Calculated properties

- LiGa (space group Fd-3m): GGA-PBEsol mass density 4.371 g/cc
- CrPCl, nanosheet, in-plane uniaxial ε = +2%, ⊥ shortest lattice translation: WC maximum spin magnetic moment on a single atom 2.361 μ_B, ΔE vs. the undeformed cell 2.220 meV/atom, σ_2D (uniaxial, tensile positive) 1.039 N/m
- Bi2Ni (space group P31m): GGA-PBE elastic stiffness constant C33 43.54 GPa, elastic stiffness constant C44 8.46 GPa, Poisson's ratio (Voigt–Reuss–Hill average) 0.332, isotropic aggregate V_P 2.395 km/s, transverse acoustic velocity v_T in polycrystalline form 1.200 km/s, Debye temperature from elastic constants 136.5 K
- AlIn2P3 (space group I-4m2), constrained to the In2AlAs3 lattice: GGA-PBEsol bulk elastic modulus 43 GPa
- GaInSeTe (space group R3m), biaxial ε_∥ = +1.2%, (0001) plane: r²SCAN+rVV10 calculated band gap 0.50 eV
- ordered Sn0.5Si0.5O2 (space group Pc), +4.5% biaxial (001) strain at constant perpendicular cell length: HSE06@PBE calculated direct band gap 5.132 eV
- orthorhombic MgGeN2 (space group Pna21): GGA-PBEsol volume 11.8 Å³/atom
- In3GaAs2Bi2 (space group P-4m2): GGA-PBE calculated band gap 0.00 eV